crystal & system & method & combined contribution of all gallium atoms to the net spin magnetisation [electrons] & combined contribution of all nitrogen atoms to the net spin magnetisation [electrons] & combined contribution of all tungsten atoms to the net spin magnetisation [electrons] \\
\hline
GaN & W_Ga center, Q = +2, S = 1/2, point group ~Cs & r²SCAN on HSE06 geometries & 0.12 & 0.20 & 0.68 \\